Simulation summary

Compound, Space group, Case, Functional, Remark, Electron band mass [m_e]
Y2O2Te, I4/mmm, -, DFT-PBEsol, doubtful, 1.96
SnGeSeTe, R3m, -, revPBE, -, 0.30
YSc2In3AlGaN8, Cm, -, DFT (LDA), -, 0.40
HgZnSeTe, P3m1, -, rSCAN, doubtful: the gap is so narrow that the bands may be inverted, 0.04
Cs2TiBrI4Cl, Cm, -, DFT (LDA), -, 1.10
LiCuCl2, P3m1, -, PBEsol+D3(BJ), -, 0.33
CuAl5O8, Pmna, -, DFT-PBEsol, -, 0.36
Pb6SeS5, C2/m, -, optB88-vdW, doubtful, 0.15
MgCd3Zn4Se8, P3m1, -, revPBE+D3(BJ), -, 0.10
Cs2MgZnF6, Fm-3m, -, PBEsol+U, -, 0.46
epsilon-InSe, -, "2D slab, 3 layers", r2SCAN+rVV10, -, 0.16
YSc2AlN4, Pmm2, -, DFT (LDA), doubtful: the gap is so narrow that the bands may be inverted, 0.17
Pb5SSe2Te2, R3m, -, DFT-PBEsol, -, 0.12
SnGe7Se5Te2S, Pm, -, DFT (LDA), -, 0.22
Na2S3, Cmc21, -, DFT-PBEsol, doubtful, 0.52
ScBiSb2Te6, Cm, -, rVV10, -, 0.35